Task: estimate the r2SCAN with semicore states result for an O atom (bonded to 4 In at 2.06 to 2.57 Å) in reduced-density amorphous InGaZnO$_{4}$ (ρ = 4.75 g cm⁻³) (defect-free, quenched sample 3) (remark: such values missed their lab check; a learned potential made the glass).
Answer: ¹⁷O quadrupole coupling constant (C_Q) 4.52 MHz